DFT results

Formula, Space group, Case, experimental value, Method, Remark, Result
Al₄Ni₅Sc, "P4/mmm, tetragonal", "(1 1 0) surface, 4.1 Å film", -, PBEsol, doubtful, DOS within ~0.2 eV of EF 0.565 states/eV per atom
Ni₃Co₄Ir, "P3m1, trigonal", -, -, PBEsol, without LO-TO splitting, ω_max(Γ) 299 1/cm
sodium iodate, "Pnma, orthorhombic", "neutral missing oxygen atom (site 2 of 2), 40-atom cell", -, r²SCAN, -, calculated largest energy gap near the Fermi level 2.747 eV; calculated ε(lowest unoccupied) − ε(highest occupied) 2.747 eV
hexagonal yttrium(III) oxide, "P-3m1, trigonal", -, Y2O3 (Ia-3): band gap 5.5 eV, GW (G₀W₀@HSE06), -, calculated largest energy gap near the Fermi level 6.324 eV; calculated ε(lowest unoccupied) − ε(highest occupied) 6.324 eV